columbium (Nb) (Im-3m), freestanding NW (wire axis ∥ [100], D = 0.79 nm), 9 atoms/cell
functional: r²SCAN
bond deficit of the ideal cut normalised to the bulk bond count (r_cut = 3.45 Å): 35 %
undercoordinated atom fraction (as cut, before relaxation): 89 %